Simulation summary

Crystal	Method	Remark	Height of the Sb atom above the sheet's outer atomic plane (charge +1) [Å]	Bader charge of the Sb atom (charge +1) [e]	Net spin moment (charge 0) [μB]	Distance from the Sb atom to its nearest neighbour, S (charge 0) [Å]	Height of the Sb atom above the sheet's outer atomic plane (charge 0) [Å]	Bader charge of the Sb atom (charge 0) [e]
Sb adatom on a freestanding GaS monolayer	HSE06	such sites, shapes and spins missed their lab check	2.34	0.61	3	4.36	3.83	0.01